First-principles data

At the r²SCAN level, orthorhombic InRh<sub>2</sub> (space group Pnma) shows a DOS(E<sub>F</sub>) of 0.93 per eV per atom.